Simulation summary

CH3CHOH(ads) → CH3CHO(ads) + H(ads) on the Mo(110) surface
functional: harmonic transition-state theory on optB88-vdW//rev-vdW-DF2
remark: the same calculation in rev-vdW-DF2 missed its lab check on barriers
log10 of the forward rate constant in s⁻¹ (200 °C): 8.0
log10 of the forward rate constant in s⁻¹ (300 °C): 8.8
log10 of the forward rate constant in s⁻¹ (400 °C): 9.4
log10 of the backward rate constant in s⁻¹ (300 °C, per site at unit coverages): -3.2

CH3C(O)CHCHCHCH(ads) → CH3C(O)CHCHCHC(ads) + H(ads) on the Ru(0001) surface
functional: harmonic transition-state theory on optB88-vdW//rev-vdW-DF2
remark: the same calculation in rev-vdW-DF2 missed its lab check on barriers
log10 of the forward rate constant in s⁻¹ (200 °C): 10.5
log10 of the forward rate constant in s⁻¹ (300 °C): 11.0
log10 of the forward rate constant in s⁻¹ (400 °C): 11.3
log10 of the backward rate constant in s⁻¹ (300 °C, per site at unit coverages): 7.9

elementary step O2* → 2O* on Rh(111) in the presence of 3.0 CH2CHCH2* per nm², lateral cell area: 1.01 nm²
functional: harmonic transition-state theory on optB88-vdW//rev-vdW-DF2
remark: the same calculation in rev-vdW-DF2 missed its lab check on clean surfaces' barriers
log10 of the forward rate constant in s⁻¹ (200 °C): 12.6
log10 of the forward rate constant in s⁻¹ (300 °C): 12.7
log10 of the forward rate constant in s⁻¹ (400 °C): 12.8
log10 of the backward rate constant in s⁻¹ (300 °C, per site at unit coverages): -9.1